When the reaction O-Ti(OEt)3* + H2O → O-Ti(OH)(OEt)2* + EtOH (co-reactant's ligand exchange; following O-H* + Ti(OEt)4 → O-Ti(OEt)3* + EtOH; the grafted Ti is bonded to one O of the surface) on SiO<sub>2</sub>(101) (α-cristobalite, 4.9 single silanols/nm²) (periodic cell with a 1.63 nm² cross section) is calculated with r²SCAN+rVV10, the saddle-point imaginary-mode frequency (lower bound) is 317 1/cm. We ran r²SCAN+rVV10 on the etch step (*Si)2SiCl2 + Cl2(g) → (*Si)SiCl3 + *SiCl (Cl2 breaking the Si-Si back bond; once the site has reacted with 1 Cl2) on Cl-covered Si<sub>0.5</sub>Ge<sub>0.5</sub>(100) surface (2×1, 1 Cl on each dimer atom) (initial coordination shell of Si: two Cl at 2.04 and 2.06 Å, two Si at 2.33 and 2.33 Å, rupture of the 2.33 Å bond, supercell area 1.22 nm²) (remark: includes the strain of a crowded layer; one random arrangement of the alloy; so low a frequency is only rough) and found that its lower-bound value of the transition structure's imaginary frequency is 100 1/cm.